| Formula | Space group | System | measured | Theory | Remark | Result |
|---|---|---|---|---|---|---|
| Ba1 Mg2 Sb2 | P$\bar{3}$m1 | - | density 4.47 g/cm³ (Al2CaSi2 type, X-ray density) | r2SCAN+rVV10 | - | mass per unit volume 4.44 g/cm3; energy relative to competing phases -112 meV atom⁻¹; atomization energy per atom 3.25 eV atom⁻¹ |
| Lu2 Pd2 Sm1 | R$\bar{3}$ | compare: mixture | - | RPBE | 4f levels left out | RPBE equilibrium volume 24.85 Å^3/atom; RPBE enthalpy of formation ΔH$_f$ at 0 K -0.687 eV atom⁻¹ |